compound & symmetry & system & method & remark & result \\
\hline
a-In–Ga–Zn–O with cation ratio In:Ga:Zn = 2:1:2 & - & O atom (bonded to 2 In and 2 Zn at 1.94 to 2.31 Å), defect-free, quenched sample 1 & r2SCAN meta-GGA & such values missed their lab check; a learned potential made the glass & quadrupole coupling C_Q of ¹⁷O -1.96 MHz; field-gradient asymmetry η 0.80 \\
clean (001) face of TiSi₂ in the C54 structure & - & F atom (bonded to B, and to Ti of the surface; one of 2 alike) of intact adsorbed BF3, coverage 0.64 per nm² & PBEsol ΔSCF on r²SCAN+rVV10 geometries & not checked against measurements; the thin slab distorts; the surface is metastable, as it has a lower form & core-level F 1s binding-energy shift (relative to F bonded to B in gaseous BF3, after adding the adsorbate-free surface's work function) -4.77 eV \\
the gas-phase reaction CH3CH2CH2N(CH3)CH3 → CH3CH2CH2 + N(CH3)2 & - & - & a collision-limit estimate on PBE0-D3(BJ) with Lindemann falloff & not checked against measurements & log10 of an upper bound on the rate constant in s⁻¹ (300 °C, in 100 Pa of N2) -7.6 \\
NiAl & #221 & under a constant hydrostatic pressure of 8 GPa, in shear on (110) along [001], other stresses relaxed, stress and strain counted from the hydrostatic state & r2SCAN meta-GGA & not checked against measurements; approximate; only a few wavevectors were tested & true stress at the first instability (an elastic one) 20.6 GPa; engineering shear strain at the first instability 19.1 % \\
Si₃N₄(0001) (β phase, NH₂: 6.0 nm⁻², NH: 6.0 nm⁻²) & - & C atom (in C10H14IrO4; bonded to 3 H and C; one of 4 alike) of the adsorbed product of the step N-H* + Ir(acac)3 → N-Ir(acac)2* + Hacac, coverage 0.67 per nm² & r²SCAN+rVV10 & the product may have lower forms & bond length C-H 1.09 Å; bond length C-C 1.50 Å; height above the adsorbate-free surface's top heavy atom 4.9 Å \\
H-terminated 4H-SiC(0001) & - & reaction NH2(g) + H* → NH3(g) (abstraction by a radical) at a surface Si atom, 0.98 nm² cell & transition-state theory on RPBE//r²SCAN+rVV10 & r2SCAN+rVV10 missed its lab check on barriers & log10 of the rate of crossing the barrier in s⁻¹ (from the gas at 1 Torr, per free site, 1100 °C) 3.8; log10 of the rate of crossing the barrier in s⁻¹ (from the gas at 1 Torr, per free site, 1350 °C) 3.9; log10 of the rate of crossing the barrier in s⁻¹ (from the gas at 1 Torr, per free site, 1600 °C) 4.1 \\
wurtzite-type AlN(0001) layer contacted on both sides by grounded NbN(110) electrodes & - & 8 cation planes thick, rock-salt NbN strained to fit the film, abrupt single-domain model, planes counted from the interface that the polarization points away from & r²SCAN+rVV10 & not checked against measurements & out-of-plane polar cation-anion offset in cation plane 1 0.58 Å; out-of-plane polar cation-anion offset in cation plane 2 0.57 Å; out-of-plane polar cation-anion offset in cation plane 3 0.57 Å; out-of-plane polar cation-anion offset in cation plane 4 0.57 Å; out-of-plane polar cation-anion offset in cation plane 5 0.58 Å; out-of-plane polar cation-anion offset in cation plane 6 0.58 Å \\
F interstitial in 3:2:1 (In:Ga:Zn) amorphous In-Ga-Zn oxide & - & charge -1, as a fluoride ion, with F bonded to Ga at 1.91 Å, In at 2.49 Å & r2SCAN meta-GGA & a learned potential made the glass & highest harmonic wavenumber of the defect's atoms, with the host held 392 cm-1; Bader charge of that F -0.80 e \\
gaseous Ir(CO)(CNMe)⁺ & - & singlet, cation of: carbonyl(methyl isocyanide)iridium & ωB97M-V//ωB97X-D3(BJ) & a ground state's spin is unsure; the ion may have a lower form & electronic energy of the triplet relative to the singlet 0.03 eV \\
an α-In2Se3-type monolayer of In2Se3 & - & at -1% biaxial strain, relaxed from a polar start, fourfold metal below and sixfold above & HSE06 on r²SCAN+rVV10 geometries & not checked against measurements; another form is lower than the polar one & valence band maximum relative to the vacuum above (at 0.26 of the way from Γ to M) -6.894 eV; conduction band minimum relative to the vacuum above (at Γ) -5.304 eV \\
gas-phase dissociation MoMeCl4⁻ → MoCl4⁻ + CH3 & - & - & ωB97M-V//ωB97X-D3(BJ) & not checked against measurements & dissociation energy at 0 K 1.87 eV \\
gas-phase dissociative electron attachment e⁻ + SnH3(iPr) → SnH3 + iPr⁻ & - & - & ωB97M-V//ωB97X-D3(BJ) & not checked against measurements & thermochemical threshold energy at 0 K 2.85 eV \\
amorphous SiO₂ with 4.1 OH/nm² & - & band of the antisymmetric N-C stretch of CH3 bonded to N (mixed with the rock of CH3 bonded to N; one mode per cell) at the reacting site after the step O-H* + O-Hf(C5H5)(NMe2)2* → (O)2Hf(C5H5)(NMe2)* + HNMe2 (earlier: HfCp(NMe2)3 binds at O-H and loses NMe2 as HNMe2), 1.5 nm² cell & rev-vdW-DF2 & such values missed their lab check in r2SCAN+rVV10; one small patch, and a learned potential made the glass; the product may have lower forms & harmonic wavenumber 1111 cm-1 \\
a-InGaZnO₄ (low density, 5.24 g/cc) & - & Zn atom (bonded to 4 O at 1.91 to 2.09 Å), defect-free, quenched sample 8 & r2SCAN meta-GGA & such values missed their lab check; a learned potential made the glass & quadrupole coupling C_Q of ⁶⁷Zn 24.9 MHz; field-gradient asymmetry η 0.82 \\
a-In–Ga–Zn–O with cation ratio In:Ga:Zn = 1:3:2 & - & O vacancy (charge +1; the missing O was bonded to 1 In, 1 Ga and 2 Zn; nearest metals Ga at 1.6 Å, Zn at 1.9 Å, Zn at 2.3 Å, In at 2.7 Å and Ga at 3.5 Å) & r2SCAN meta-GGA & not checked against measurements; a learned potential made the glass; this form is never the stable one in HSE06 & standard deviation of the whole ESR pattern from In, Ga and H hyperfine splittings 109.8 mT; standard deviation of the whole ESR pattern from In, Ga and H hyperfine splittings (without the nucleus that adds most) 7.3 mT; participation ratio of the spin (as a share of a cell of about 170 atoms) 0.032 \\
the reaction TaBr5* + AlI3* → AlBrI3* + TaBr4* on Al-terminated Al3Ta(110) & - & - & harmonic transition-state theory on rev-vdW-DF2 & this method missed its lab check on barriers; further bonds break past the saddle & log10 of the forward rate constant in s⁻¹ (200 °C, per site at unit coverages) 5.3; log10 of the forward rate constant in s⁻¹ (300 °C, per site at unit coverages) 6.5; log10 of the forward rate constant in s⁻¹ (400 °C, per site at unit coverages) 7.4 \\
a parallel bilayer of PtSe2 on SnS2 midway between AbC AbC and AbC BcA stacking & - & sites lettered from the bottom, anions in capitals, strained to a common lattice & optB86b-vdW & not checked against measurements; sensitive to the choice of valence shells & energy relative to AbC AbC stacking 23.47 meV per unit cell; interlayer spacing between the facing atomic planes 3.032 Å \\
180-degree domain wall on (10-10) in R3c-phase LiNbO₃ & - & the X wall, at -3% biaxial strain across the polar axis & LDA on r²SCAN+rVV10 geometries & not checked against measurements; the cell's two walls differ & wall energy 160.5 mJ/m²; barrier for the whole wall to move one step 40.1 mJ/m² \\
Cu & Fm-3m & Si-S pair (Si on Cu's site and S on Cu's site), 108-site supercell, 5.24 Å apart, on lattice sites 5.05 Å apart, sharing 1 host neighbour & r2SCAN meta-GGA & - & change in the relaxation volume on pairing -0.1 Å³; largest displacement of a host atom 0.07 Å; Bader charge of Si 0.13 e; shortest Si-Cu distance 2.48 Å; displacement of Si off the lattice site 0.04 Å; Bader charge of S -0.75 e \\
amorphous In-Ga-Zn oxide (In:Ga:Zn = 1:2:1) & - & Ga atom (neighbours O at 1.82, 1.82, 1.85 and 1.90 Å; nearest metal Zn at 2.70 Å; 3.07 Å from the defect) at interstitial H (charge +1; as a hydroxyl; nearest metals Zn at 2.4 Å, Zn at 2.5 Å, Zn at 2.7 Å, Ga at 3.1 Å and Ga at 3.1 Å) & r²SCAN ΔSCF & not checked against measurements; a learned potential made the glass; without the cell's charged background, about 0.2 eV higher per unit of positive charge & core-level Ga 2p binding-energy shift (relative to its element's mean in the defect-free film) -0.12 eV \\
Al3Ir & P63/mmc & Al vacancy & PBEsol + transition-state theory with r²SCAN vibrations & the same calculation in r2SCAN missed its lab check on diffusion in compounds; the crystal distorts easily, so it may depend on the cell & log10 of the defect's own diffusion coefficient in cm²/s at 300 °C (along c) -8.9 \\
Mo(NH)F* → MoF* + NH* on the Mo/N-terminated β-Mo₂N(001) surface & - & - & rev-vdW-DF2 & the barrier may be far too high, as the path may not begin at the reactant's lowest pose & Mo-N distance in the transition state (breaking bond) 2.77 Å; magnitude of the transition state's imaginary frequency (rigid slab) 300 cm-1; net Bader charge on the adsorbate in the transition state -0.74 e; zero-point correction to the forward barrier -0.04 eV \\
gas-phase reaction SiH2(NHtBu)2 + HF → SiH2F(NHtBu) + tBuNH2 & - & - & ωB97M-V//PBE0-D3(BJ) & not checked against measurements & reaction enthalpy at 298 K -86.6 kJ/mol; Gibbs energy of reaction at 298 K and 1 bar -99 kJ/mol; Gibbs energy of reaction at 500 K and 1 bar -108 kJ/mol; Gibbs energy of reaction at 700 K and 1 bar -117 kJ/mol \\
a-In–Ga–Zn–O with cation ratio In:Ga:Zn = 2:1:1 & - & O atom (bonded to 3 In and 1 Zn; 3.09 Å from the defect) at interstitial H (charge -1; as H on metal; nearest metals In at 1.7 Å, Zn at 2.3 Å, Ga at 3.0 Å, In at 3.4 Å and In at 3.4 Å) & r2SCAN meta-GGA & such values missed their lab check; a learned potential made the glass; usually not the lowest form at this charge & quadrupole coupling C_Q of ¹⁷O -2.38 MHz; field-gradient asymmetry η 0.64 \\